orthorhombic Y2CrRuO7 in Imma by HSE06 hybrid DFT → size of the largest magnetic moment inside any chromium atomic sphere 2.42 Bohr magnetons, size of the largest magnetic moment inside any ruthenium atomic sphere 1.66 Bohr magnetons, size of the largest magnetic moment inside any oxygen atomic sphere 0.13 Bohr magnetons
triclinic V2OF5 in P1 by HSE06 hybrid DFT → size of the largest magnetic moment inside any vanadium atomic sphere 1.47 Bohr magnetons, size of the largest magnetic moment inside any oxygen atomic sphere 0.17 Bohr magnetons
KNF5 in C2/m by HSE06 hybrid DFT → size of the largest magnetic moment inside any fluorine atomic sphere 0.49 Bohr magnetons
triclinic Ba2MgV2Si4O14 in P1 by HSE06 hybrid DFT → size of the largest magnetic moment inside any vanadium atomic sphere 1.47 Bohr magnetons
rhombohedral Ba7Rh(BO3)6 in R-3 by HSE06 hybrid DFT → size of the largest magnetic moment inside any rhodium atomic sphere 0.58 Bohr magnetons
RbCr2PaO8 in C2/m by HSE06 hybrid DFT → size of the largest magnetic moment inside any chromium atomic sphere 0.74 Bohr magnetons
tetragonal Ra2NbVO6 in I4/mmm by HSE06 hybrid DFT → size of the largest magnetic moment inside any vanadium atomic sphere 1.55 Bohr magnetons
rhodochrosite (MnCO3) in R-3c by HSE06 hybrid DFT → size of the largest magnetic moment inside any manganese atomic sphere 4.32 Bohr magnetons [measured: ordered moment = 5 μB (calcite, for Mn)]
orthorhombic CaCoF4 in Cmmm by HSE06 hybrid DFT → size of the largest magnetic moment inside any cobalt atomic sphere 2.65 Bohr magnetons
triclinic C5H12MnN2O9 in P-1 by HSE06 hybrid DFT → size of the largest magnetic moment inside any manganese atomic sphere 4.31 Bohr magnetons
NiTeSe4 in C2/m by HSE06 hybrid DFT → size of the largest magnetic moment inside any nickel atomic sphere 0.97 Bohr magnetons, size of the largest magnetic moment inside any selenium atomic sphere 0.13 Bohr magnetons
triclinic Cr8O21 in P-1 by HSE06 hybrid DFT → size of the largest magnetic moment inside any chromium atomic sphere 2.33 Bohr magnetons
K2NbCl4F2 in C2/m by HSE06 hybrid DFT → size of the largest magnetic moment inside any niobium atomic sphere 0.42 Bohr magnetons
monoclinic LiGa4VO8 in C2/m by HSE06 hybrid DFT → size of the largest magnetic moment inside any vanadium atomic sphere 1.54 Bohr magnetons
triclinic C4H20MnN4O18V6 in P-1 by HSE06 hybrid DFT → size of the largest magnetic moment inside any manganese atomic sphere 4.18 Bohr magnetons
triclinic NaPb2VF8 in P-1 by HSE06 hybrid DFT → size of the largest magnetic moment inside any vanadium atomic sphere 1.54 Bohr magnetons